Simulation summary

Mo$_{2}$W$_{2}$Nb (010) (No. 42), 9.0 Å thick film by AM05 => density of states within about 0.2 eV of the Fermi level 0.822 states/eV per atom
rocksalt ScS (No. 225) by DFT-PBE => density of states within about 0.2 eV of the Fermi level 0.509 states/eV per atom, mean Fermi velocity 7.475 10⁵ m/s
osbornite (TiN), (110) surface, 9.0 Å thick film by DFT (LDA) => density of states within about 0.2 eV of the Fermi level 0.407 states/eV per atom
rutile WO2 (P42/mnm), (001) surface, 5.3 Å film by DFT-PBEsol => density of states within about 0.2 eV of the Fermi level 0.185 states/eV per atom